Si₅C₃ (Cm), under +2.25% shear between [001] and [010]
functional: DFT-LDA
DOS within ~0.2 eV of E_F: 0.108 states/eV per atom

ordered Sn₀.₅Si₀.₅O₂ (I4̄)
functional: HSEsol
calculated direct band gap: 5.105 eV